When the reaction O-Si(OEt)3* + H2O2 → O-Si(OEt)2(OOH)* + EtOH (co-reactant's ligand exchange; following O-H* + Si(OEt)4 → O-Si(OEt)3* + EtOH; the grafted Si is bonded to one O of the surface) on α-cristobalite SiO2(101) with 4.9 single silanols per nm² (1.63 nm² cell) is calculated with transition-state theory on rev-vdW-DF2//r2SCAN+rVV10 (remark: r2SCAN+rVV10 missed its lab check on barriers; a lower path may exist), the log10(k_f/s⁻¹) at 300 °C starting from the adsorbed pre-reaction complex is 2.8 and the log10(k_f/s⁻¹) at 400 °C starting from the adsorbed pre-reaction complex is 4.2.